Q: What does HSE06 on r2SCAN+rVV10 geometries give for an isolated slab with 6 metal-atom layers built from bulk ferroelectric Pca21 ZrO$_2$ in the (010) orientation (uncapped slab with 2×1 periodicity, polar axis ∥ c) (remark: not checked against measurements; the k-mesh can miss a band edge)?
A: The E$_{vac}$ − E$_{CBM}$(bulk) averaged over both faces is 3.57 eV.

Task: estimate the one-shot HSE06 on r2SCAN+rVV10 orbitals and geometries result for an unsupported (101) nanosheet comprising 5 cationic layers of t-Hf$_{0.5}$Zr$_{0.5}$O$_2$ (P42/nmc) (layered order with alternate Hf and Zr planes, 3.6 × 3.6 × 5.2 Å reference cell for indices, 1×2 in-plane repeat, no surface passivation) (remark: not checked against measurements; the k-mesh can miss a band edge).
Answer: depth of the bulk conduction band minimum below the higher of the two surface vacuum levels 2.27 eV and EA (bulk band edge, lower-vacuum-level surface) 2.24 eV

Q: What does HSE06 on r2SCAN+rVV10 geometries give for an isolated slab with 6 metal-atom layers built from bulk ferroelectric Pca21 HfO$_2$ in the (100) orientation (top and bottom surfaces each losing 1 O per 25 Å² cell and gaining 2 F per O lost, polar direction c) (remark: not checked against measurements; the k-mesh can miss a band edge)?
A: The E$_{vac}$ − E$_{CBM}$(bulk) averaged over both faces is 2.95 eV.